Calculated properties

With HSE, we obtain for the (11-20) surface of OsKF6 (R-3, rhombohedral) (7.5 Å thin film) a maximum site-projected spin moment of 1.485 Bohr magnetons.